Within r2SCAN meta-GGA, the (123) surface of Be2GeSiP4 in I-4 (remark: may be polar) is found to have a surface energy of 1.34 J/m2.